First-principles data

compound	case	functional	q_IAO(Co) [e]	intrinsic atomic orbital charge on the 1-hydroxyethane-1,1-diphosphonate ligand [e]	mean q_IAO per H₂O ligand [e]	IAO charge on the most positive H [e]	spin population on Co
aqueous [Co(C2H6O7P2)(H2O)4]	octahedral, quartet, ligand bound by 2 phosphoryl O, protonated at alcohol O and phosphoryl O ×2; ligand, in any protonation state: 1-hydroxyethane-1,1-diphosphonate	ωB97M-V/SMD//B3LYP-D4 with no outer waters	1.42	-1.61	0.05	0.434	2.80